{"compound": "Al4GeO4", "space_group": "Cmc21", "method": "DFT (PBEsol)", "energy at which optical absorption first reaches 10 per micrometre [eV]": 3.560, "589 nm reflectivity [%]": 15.69, "real refractive index (589 nm)": 2.312, "extinction coefficient k at 589 nm": 0.000, "real refractive index (193 nm)": 1.408, "extinction coefficient k at 193 nm": 1.171}
{"compound": "LaAlTiO5", "space_group": "C2/c", "system": "on the lattice of LaAlSiO5", "method": "DFT (r2SCAN)", "energy at which optical absorption first reaches 10 per micrometre [eV]": 5.107, "589 nm reflectivity [%]": 12.99, "real refractive index (589 nm)": 2.127, "extinction coefficient k at 589 nm": 0.000, "real refractive index (193 nm)": 2.540, "extinction coefficient k at 193 nm": 0.895}
{"compound": "Pb2HgO2Cl2", "space_group": "C2/m", "system": "-1.2% biaxial strain in the (010) plane", "method": "rev-vdW-DF2", "energy at which optical absorption first reaches 10 per micrometre [eV]": 3.103, "589 nm reflectivity [%]": 20.34, "real refractive index (589 nm)": 2.643, "extinction coefficient k at 589 nm": 0.003, "real refractive index (193 nm)": 2.258, "extinction coefficient k at 193 nm": 1.652}
{"compound": "Zr2HfS2Se4", "space_group": "P3m1", "system": "+1.5% biaxial strain in the (0001) plane, other dimensions held", "method": "rev-vdW-DF2", "energy at which optical absorption first reaches 10 per micrometre [eV]": 1.359, "589 nm reflectivity [%]": 43.57, "real refractive index (589 nm)": 3.325, "extinction coefficient k at 589 nm": 2.205, "real refractive index (193 nm)": 1.653, "extinction coefficient k at 193 nm": 1.813}
{"compound": "double perovskite Sr2AlTaO6", "space_group": "Fm-3m", "system": "+1.5% biaxial strain in the (110) plane", "method": "DFT (r2SCAN)", "energy at which optical absorption first reaches 10 per micrometre [eV]": 4.816, "589 nm reflectivity [%]": 12.65, "real refractive index (589 nm)": 2.104, "extinction coefficient k at 589 nm": 0.000, "real refractive index (193 nm)": 1.670}
{"compound": "YLuN2", "space_group": "P-3m1", "system": "at 4 GPa", "method": "MS1", "energy at which optical absorption first reaches 10 per micrometre [eV]": 1.130, "589 nm reflectivity [%]": 26.41, "real refractive index (589 nm)": 2.838, "real refractive index (193 nm)": 2.447, "extinction coefficient k at 193 nm": 1.071}
{"compound": "InSeO3F", "space_group": "P-1", "method": "DFT (PBEsol)", "energy at which optical absorption first reaches 10 per micrometre [eV]": 4.246, "589 nm reflectivity [%]": 11.24, "real refractive index (589 nm)": 2.008, "extinction coefficient k at 589 nm": 0.000, "real refractive index (193 nm)": 1.977, "extinction coefficient k at 193 nm": 0.972}
{"compound": "Pb2CdSn3S6", "space_group": "C2/m", "method": "N12-SX", "energy at which optical absorption first reaches 10 per micrometre [eV]": 1.345, "589 nm reflectivity [%]": 48.95, "real refractive index (589 nm)": 5.333, "extinction coefficient k at 589 nm": 1.296, "real refractive index (193 nm)": 0.967, "extinction coefficient k at 193 nm": 2.041}
{"compound": "La2CdO4", "space_group": "Cmce", "system": "on the lattice of La2CuO4", "method": "DFT (PBEsol)", "energy at which optical absorption first reaches 10 per micrometre [eV]": 4.126, "589 nm reflectivity [%]": 17.28, "real refractive index (589 nm)": 2.422, "extinction coefficient k at 589 nm": 0.024, "real refractive index (193 nm)": 2.436, "extinction coefficient k at 193 nm": 1.261}
{"compound": "CaBi2HfO6", "space_group": "R3", "system": "at 8 GPa", "method": "hybrid DFT (HSE06)", "energy at which optical absorption first reaches 10 per micrometre [eV]": 4.421, "589 nm reflectivity [%]": 14.50, "real refractive index (589 nm)": 2.230, "extinction coefficient k at 589 nm": 0.000, "real refractive index (193 nm)": 2.824, "extinction coefficient k at 193 nm": 0.853}
{"compound": "Ag2HgSnS2Se2", "space_group": "C2", "method": "r2SCAN+D3(BJ)", "energy at which optical absorption first reaches 10 per micrometre [eV]": 1.564, "589 nm reflectivity [%]": 25.99, "real refractive index (589 nm)": 2.803, "extinction coefficient k at 589 nm": 0.829, "real refractive index (193 nm)": 2.103, "extinction coefficient k at 193 nm": 1.616}
{"compound": "Mg6Cd2Zn4Te3Se9", "space_group": "Pm", "system": "on the lattice of Mg6Cd2Zn4Te3S9", "method": "PBE0", "energy at which optical absorption first reaches 10 per micrometre [eV]": 4.099, "589 nm reflectivity [%]": 18.87, "real refractive index (589 nm)": 2.536, "extinction coefficient k at 589 nm": 0.004, "real refractive index (193 nm)": 3.200, "extinction coefficient k at 193 nm": 1.881}
{"compound": "La6IrO12", "space_group": "R-3", "system": "+3% biaxial strain in the (0001) plane", "method": "hybrid DFT (HSE06)", "energy at which optical absorption first reaches 10 per micrometre [eV]": 2.719, "589 nm reflectivity [%]": 16.64, "real refractive index (589 nm)": 2.378, "extinction coefficient k at 589 nm": 0.000, "real refractive index (193 nm)": 2.542, "extinction coefficient k at 193 nm": 0.640}
{"compound": "BeCd3TeS3", "space_group": "Amm2", "method": "SCAN", "energy at which optical absorption first reaches 10 per micrometre [eV]": 3.149, "589 nm reflectivity [%]": 21.00, "real refractive index (589 nm)": 2.685, "extinction coefficient k at 589 nm": 0.130, "real refractive index (193 nm)": 2.098, "extinction coefficient k at 193 nm": 1.868}
{"compound": "La2PbI2", "space_group": "R-3m", "system": "+1% biaxial strain in the (001) plane", "method": "HLE17", "energy at which optical absorption first reaches 10 per micrometre [eV]": 0.778, "589 nm reflectivity [%]": 15.91, "real refractive index (589 nm)": 2.049, "extinction coefficient k at 589 nm": 0.671, "real refractive index (193 nm)": 1.682, "extinction coefficient k at 193 nm": 1.403}
{"compound": "CdZnPbO4", "space_group": "P2/m", "method": "HLE16", "energy at which optical absorption first reaches 10 per micrometre [eV]": 2.429, "589 nm reflectivity [%]": 18.02, "real refractive index (589 nm)": 2.419, "extinction coefficient k at 589 nm": 0.337, "real refractive index (193 nm)": 1.788, "extinction coefficient k at 193 nm": 0.775}
{"compound": "Cs4NaLiB2P4", "space_group": "Cm", "method": "GW (G₀W₀@HSE06)", "energy at which optical absorption first reaches 10 per micrometre [eV]": 3.550, "589 nm reflectivity [%]": 14.76, "real refractive index (589 nm)": 2.248, "extinction coefficient k at 589 nm": 0.000, "real refractive index (193 nm)": 1.748, "extinction coefficient k at 193 nm": 1.206}
{"compound": "ordered Mg0.5Zn0.5GaAlO4", "space_group": "Imm2", "method": "evGW0@r2SCAN", "energy at which optical absorption first reaches 10 per micrometre [eV]": 7.041, "589 nm reflectivity [%]": 6.828, "real refractive index (589 nm)": 1.708, "extinction coefficient k at 589 nm": 0.000, "real refractive index (193 nm)": 1.975, "extinction coefficient k at 193 nm": 0.026}
{"compound": "wurtzite-stannite copper zinc silicon selenide", "system": "at 1.5 GPa", "method": "DFT (r2SCAN)", "energy at which optical absorption first reaches 10 per micrometre [eV]": 2.633, "589 nm reflectivity [%]": 27.16, "real refractive index (589 nm)": 3.160, "extinction coefficient k at 589 nm": 0.217, "real refractive index (193 nm)": 2.362, "extinction coefficient k at 193 nm": 1.985}
{"compound": "HfZr2SiO8", "space_group": "Pmmn", "method": "DFT (PBEsol)", "energy at which optical absorption first reaches 10 per micrometre [eV]": 4.091, "589 nm reflectivity [%]": 14.86, "real refractive index (589 nm)": 2.255, "extinction coefficient k at 589 nm": 0.000, "real refractive index (193 nm)": 2.164, "extinction coefficient k at 193 nm": 1.050}
{"compound": "Sr2ZrO2S2", "space_group": "I4/mmm", "method": "hybrid DFT (HSE06)", "energy at which optical absorption first reaches 10 per micrometre [eV]": 4.094, "589 nm reflectivity [%]": 14.61, "real refractive index (589 nm)": 2.237, "extinction coefficient k at 589 nm": 0.000, "real refractive index (193 nm)": 2.584, "extinction coefficient k at 193 nm": 0.789}
{"compound": "CsPbI3 (cesium lead iodide)", "space_group": "Cmcm", "system": "+1.6% biaxial strain in the (001) plane", "method": "hybrid DFT (HSE06)", "energy at which optical absorption first reaches 10 per micrometre [eV]": 3.367, "589 nm reflectivity [%]": 15.20, "real refractive index (589 nm)": 2.278, "extinction coefficient k at 589 nm": 0.000, "real refractive index (193 nm)": 1.457, "extinction coefficient k at 193 nm": 0.522, "experiment": "unstrained CsPbI3 (phase not stated): refractive index = 2.46 (at 435 nm)"}
{"compound": "Ag2HfWO6", "space_group": "R3", "method": "DFT (PBEsol)", "remark": "doubtful: two programs disagree under PBEsol", "energy at which optical absorption first reaches 10 per micrometre [eV]": 2.358, "589 nm reflectivity [%]": 26.66, "real refractive index (589 nm)": 3.134, "extinction coefficient k at 193 nm": 1.086}
{"compound": "ZnTiO3", "space_group": "Pnma", "system": "on the lattice of CdTiO3", "method": "GW (G₀W₀@HSE06)", "energy at which optical absorption first reaches 10 per micrometre [eV]": 4.208, "589 nm reflectivity [%]": 16.58, "real refractive index (589 nm)": 2.374, "extinction coefficient k at 589 nm": 0.000, "real refractive index (193 nm)": 1.884, "extinction coefficient k at 193 nm": 1.082}
{"compound": "SrN6", "space_group": "P21/m", "system": "+0.5% uniaxial strain along [100]", "method": "revM11", "energy at which optical absorption first reaches 10 per micrometre [eV]": 10.69, "589 nm reflectivity [%]": 5.779, "real refractive index (589 nm)": 1.633, "extinction coefficient k at 589 nm": 0.000, "real refractive index (193 nm)": 1.753, "extinction coefficient k at 193 nm": 0.000}
{"compound": "AgAlO2", "space_group": "P63/mmc", "method": "hybrid DFT (HSE06)", "energy at which optical absorption first reaches 10 per micrometre [eV]": 4.191, "589 nm reflectivity [%]": 13.24, "real refractive index (589 nm)": 2.144, "extinction coefficient k at 589 nm": 0.000, "real refractive index (193 nm)": 1.659, "extinction coefficient k at 193 nm": 1.249}
{"compound": "PbGe2SSe2", "space_group": "Imm2", "system": "at 2 GPa", "method": "hybrid DFT (HSE06)", "energy at which optical absorption first reaches 10 per micrometre [eV]": 1.442, "589 nm reflectivity [%]": 51.27, "real refractive index (589 nm)": 5.253, "extinction coefficient k at 589 nm": 2.004, "real refractive index (193 nm)": 1.049, "extinction coefficient k at 193 nm": 2.035}
{"compound": "chalcopyrite zinc tin phosphide", "space_group": "I-42d", "system": "+1% biaxial strain in the (001) plane", "method": "DFT (PBEsol)", "energy at which optical absorption first reaches 10 per micrometre [eV]": 1.797, "589 nm reflectivity [%]": 43.50, "real refractive index (589 nm)": 4.364, "extinction coefficient k at 589 nm": 1.458, "real refractive index (193 nm)": 1.233, "extinction coefficient k at 193 nm": 2.543}
{"compound": "Pb3SnSe3Te", "space_group": "Amm2", "system": "-1% biaxial strain in the (001) plane", "method": "TASK", "energy at which optical absorption first reaches 10 per micrometre [eV]": 1.784, "589 nm reflectivity [%]": 46.60, "real refractive index (589 nm)": 5.008, "extinction coefficient k at 589 nm": 1.191, "real refractive index (193 nm)": 0.700, "extinction coefficient k at 193 nm": 1.648}
{"compound": "MgCdAgInS4", "space_group": "Cm", "system": "+1.8% shear strain between [001] and [010]", "method": "MS0", "energy at which optical absorption first reaches 10 per micrometre [eV]": 3.285, "589 nm reflectivity [%]": 17.69, "real refractive index (589 nm)": 2.437, "extinction coefficient k at 589 nm": 0.170, "real refractive index (193 nm)": 2.211, "extinction coefficient k at 193 nm": 1.272}
{"compound": "In4Al2Sb3As3", "space_group": "P-4m2", "method": "TASK", "energy at which optical absorption first reaches 10 per micrometre [eV]": 2.215, "589 nm reflectivity [%]": 30.82, "real refractive index (589 nm)": 3.450, "real refractive index (193 nm)": 1.398, "extinction coefficient k at 193 nm": 2.498}
{"compound": "Ba2GeS3", "space_group": "C2/c", "system": "on the lattice of Sr2GeS3", "method": "HSE03", "energy at which optical absorption first reaches 10 per micrometre [eV]": 2.911, "589 nm reflectivity [%]": 22.87, "real refractive index (589 nm)": 2.833, "extinction coefficient k at 589 nm": 0.000, "real refractive index (193 nm)": 1.565, "extinction coefficient k at 193 nm": 1.482}